Within PBEsol on HSE06 geometries, a H–Si defect pair (H_i–Si_C) in 4H-SiC (4H polytype, charge 0, spin 1/2, on the hexagonal site of C, about Cs symmetry, nucleus: Si with 1 H at 1.84 Å, 3 C at 1.87 to 1.88 Å and 1 Si at 2.18 Å, 1.84 Å from the atom with the most spin) (remark: this charge is never the stable one; the isotropic part lacks core polarization) is found to have an isotropic ²⁹Si hyperfine coupling a of -103 MHz and an axial ²⁹Si hyperfine coupling b (A∥ = a + 2b) of -8.81 MHz.

Within harmonic transition-state theory on rev-vdW-DF2, the reaction SiH2I* → SiHI* + H* on Si-terminated C49-TiSi2(021) (axes a < c < b) (remark: this method missed its lab check on barriers) is found to have a log10 of the forward rate constant in s⁻¹ (200 °C) of 10.6, a log10 of the forward rate constant in s⁻¹ (300 °C) of 11.0, a log10 of the forward rate constant in s⁻¹ (400 °C) of 11.4 and a log10 of the backward rate constant in s⁻¹ (300 °C, per site at unit coverages) of 8.8.

Within optB88-vdW//rev-vdW-DF2, the reaction SiN(C(CH3)(NCH(CH3)2))(CH(CH3)2)* → iPr-amd* + Si* on Co/Si-terminated CoSi(100) (iPr-amd: N,N'-diisopropylacetamidinate) (remark: not checked against measurements) is found to have a reaction energy (each species adsorbed separately) of -0.50 eV.

Within HSE06 hybrid DFT, a substitutional La impurity at the Hf site (LaHf) in HfO2 [#137] (remark: less sure for a partly filled d or f shell; the host's gap may be too narrow; not checked against measurements) is found to have a transition level above valence band (-1/-2) of 5.85 eV and a transition level below conduction band (-1/-2) of 0.47 eV.

Within PBEsol ΔSCF on r2SCAN+rVV10 geometries, a surface O atom (bonded to H and Si, and to In of the adsorbate; donating an H bond to Cl; 0.1 Å above the adsorbate-free surface's top heavy atom) beside the adsorbed product of the step In-O-H* + HfCl4 → In-O-HfCl3* + HCl (earlier: InMe3 binds at O-H and loses Me as CH4, then H2O replaces the grafted group's Me with OH, releasing CH4 (twice)) on (101) surface of α-cristobalite SiO2 with a single-silanol density of 4.9 nm⁻² (surface coverage 0.61 nm⁻²) (remark: its lab check passed, but had no case like this; the product may have lower forms) is found to have a core-level O 1s binding energy (from the vacuum level of the adsorbate-free surface, calibrated to one measured line) of 539.21 eV and a core-level O 1s binding-energy shift (relative to the substrate's own line) of 1.26 eV.

The reaction Mo(CO)5* + H2 → Mo(CO)4(H2)* + CO on Si(100)-(2×1), with one H on each dimer atom, carrying the product of Mo(CO)6 → Mo(CO)5* + CO (lateral cell area: 1.18 nm²) was studied in HSE06-D3(BJ)//r2SCAN+rVV10 (remark: not checked against measurements), where its reaction energy (from the separated reactants to the adsorbed products) equals 0.90 eV, its reaction energy (from the separated reactants to the separated products) equals 1.03 eV and its desorption energy of the gaseous product equals 0.13 eV.

Within PBEsol on HSE06 geometries, N on O's site next to a vacancy of In in InGaZnO4 [P2/m] (Ga and Zn ordered in rows, charge 0, spin 1, on the In site with 6 O at a mean 2.19 Å and the O site with 1 Ga and 3 In at a mean 2.15 Å, about C1 symmetry, nucleus: Ga with 5 O at 1.86 to 2.09 Å, 4.49 Å from the atom with the most spin) (remark: the isotropic part lacks core polarization) is found to have an isotropic ⁶⁹Ga hyperfine coupling a of -0.24 MHz and an axial ⁶⁹Ga hyperfine coupling b (A∥ = a + 2b) of 0.16 MHz.

Within HSE06 on r2SCAN+rVV10 geometries, an 8-layer stack of BN in Ab Bc Ca Ab Bc Ca Ab Bc stacking (stacking order: bottom → top, anions: uppercase) (remark: not checked against measurements) is found to have a computed band gap of 4.93 eV.

An O atom (bonded to 1 In, 1 Ga and 2 Zn; 2.79 Å from the defect) at an O vacancy holding one H (charge -1; as H on metal; the missing O was bonded to 1 In, 1 Ga and 1 Zn; nearest metals Ga at 1.9 Å, Zn at 1.9 Å, In at 2.2 Å, In at 3.5 Å and Ga at 3.5 Å) in amorphous In-Ga-Zn oxide (In:Ga:Zn = 2:1:2) was studied in r2SCAN meta-GGA (remark: such values missed their lab check; a learned potential made the glass; it may ionize in a larger cell; metals trap two of the electrons, and in HSE06 such forms are almost never as stable as charge +1), where its quadrupole coupling C_Q of ¹⁷O equals 3.54 MHz and its field-gradient asymmetry η equals 0.18.

hcp Os (11-26)[1-100] symmetric tilt boundary was studied in r2SCAN meta-GGA (remark: this method missed its lab check), where its grain boundary energy equals 2.413 J/m² and its excess volume per area equals 0.32 Å.

P-P bond scission in adsorbed P2 to give 2 P* on Ru(10-15) was studied in RPBE//rev-vdW-DF2 (remark: not checked against measurements), where its reaction energy (each species adsorbed separately) equals -1.77 eV.

Within r2SCAN+rVV10//rev-vdW-DF2, the reaction SiIOC(CH3)(CHC(CH3)(O))* → acac* + SiI* on Ru/Si-terminated CsCl-type RuSi(110) (acac: acetylacetonate) (remark: the same calculation in rev-vdW-DF2 missed its lab check) is found to have an activation barrier from the adsorbed reactant of 0.74 eV.

the reaction Ni(Cp)* + H* → Ni* + CpH* on Al/Ni-terminated NiAl(110) was studied in rev-vdW-DF2 (remark: this method puts whole depositions too far uphill), where its reaction energy (each species adsorbed separately) equals 1.64 eV.

S solute atom at the [1-10]-axis Σ3 symmetric tilt CSL boundary on the (112) plane of bcc Mo (areal solute density 1/0.73 nm⁻²) was studied in RPBE (remark: the same calculation in r2SCAN missed its lab check), where its segregation energy from a substitutional site in bulk Mo (negative if bound) (most stable site) equals -0.54 eV.

an isolated C⁰–Br⁰ atom pair (lowest state identified, spin-unrestricted SCF) was studied in scalar-relativistic r2SCAN, where its net number of unpaired spins (1.5 Å apart) equals 1 and its net number of unpaired spins (1.6 Å apart) equals 1.

the surface reaction Ti(N(CH3)2)2Cl2(ads) + AlH(CH3)2(ads) → Ti(N(CH3)2)2Cl(ads) + AlH(CH3)2Cl(ads) on aluminum-terminated γ-TiAl(110) was studied in rev-vdW-DF2 (remark: this method puts whole depositions too far uphill; a bond is so stretched that an adsorbate may be little more than its pieces), where its reaction energy (each species adsorbed separately) equals 0.14 eV.

Within DFT (PBEsol), CdZrO3 (4H) (zero applied stress) (remark: not checked against measurements; the 4H hexagonal cell's phonons weren't tested) is found to have an energy relative to the perovskite phase of 276.7 meV per formula unit.

Within HSE06-D3(BJ)//r2SCAN+rVV10, the reaction Hf* + 4 F* + 2 Hacac(g) → Hf vacancy + HfF2(acac)2(g) + 2 HF(g) at a top Hf atom (originally bonded to 6 F) on amorphous form of HfF4 (lateral cell area of 1.39 nm²) (remark: r2SCAN+rVV10 missed its lab check on which materials etch; one site of one small amorphous model) is found to have an overall reaction energy per atom removed of 2.17 eV.

The reaction Si-N + HF → Si-F + H-N of one molecule with one Si-N bond in SiN:H (amorphous, H content 20 at.%, model Si44N62H26) (one representative bond, d(Si–N) = 1.76 Å, forming ∠Si–N–Si = 120° and 122°, attacked Si bound to 4 N, leaving N to 3 Si) was studied in PBE0-D3(BJ) on r2SCAN+rVV10 geometries (remark: the glass is a bond-switching model; the highest of 2 saddles; the attacked bond doesn't fully break; a higher saddle may lie on the way), where its computed gap of the cell at Γ (at the transition state) equals 6.04 eV.

The reaction O-H* + Ru(EtCp)(NC4H4) → O-Ru(NC4H4)* + EtCpH (Ru(EtCp)(NC4H4) = (ethylcyclopentadienyl)(pyrrolyl)ruthenium) on amorphous Al2O3 with 7.2 OH per nm² (1.11 nm² cell, gas at 10 Pa) was studied in transition-state theory on optB88-vdW//r2SCAN+rVV10 (remark: r2SCAN+rVV10 missed its lab check on sticking probabilities; a lower path may exist; one patch of a glass that a learned potential made; the slab has a lower form; with estimated vibrations), where its log10 of the rate constant of the reaction from the adsorbed state in s⁻¹ (250 °C) equals -10.4.

Within r2SCAN on r2SCAN+rVV10 geometries, one H2 molecule in amorphous MgSiO3 (at one cell's bottleneck, in a ring of 3 Mg, 3 Si and 6 O atoms, centred 1.1 Å from the nearest atom of the undisturbed glass, closest contact H to O 1.69 Å) (remark: not checked against measurements; a learned potential made the glass; bonds of the glass change) is found to have a barrier to permeation (highest point of the easiest path through the glass, relative to the free gas) of 1.41 eV and a barrier to diffusion (highest point of the easiest path through the glass, relative to the lowest site) of 1.27 eV.

Within DD-PBE0, a substitutional nitrogen impurity (N_O) in amorphous In-Ga-Zn-O of composition In:Ga:Zn = 1:1:2 (O site, originally CN = 3 with r(O–Ga) = 1.80, 1.88 Å and r(O–Zn) = 1.96 Å) (remark: a learned potential made the glass; not checked against measurements, and a related check on crystals missed; a single hole may be bound too weakly; one site in one model) is found to have a transition level below conduction band (+1/0) of 1.93 eV, a transition level below conduction band (0/-1) of 1.32 eV, a transition level above valence band (+1/0) of 1.61 eV and a transition level above valence band (0/-1) of 2.23 eV.

Within transition-state theory on ωB97M-V//PBE0-D3(BJ), the gas-phase reaction WEt6 + H2O → WEt5(OH) + C2H6 (remark: not checked against measurements; the barrier from the reactants' complex may be much higher) is found to have a log10 of the rate per molecule in s⁻¹ under 100 Pa of the co-reactant (200 °C) of -4.5, a log10 of the rate per molecule in s⁻¹ under 100 Pa of the co-reactant (300 °C) of -3.3 and a log10 of the rate per molecule in s⁻¹ under 100 Pa of the co-reactant (400 °C) of -2.5.

the gas-phase dissociation BEt3 → BEt2 + C2H5 was studied in r2SCAN-D4//ωB97X-D3(BJ) (remark: not checked against measurements), where its bond dissociation energy at 0 K equals 3.89 eV.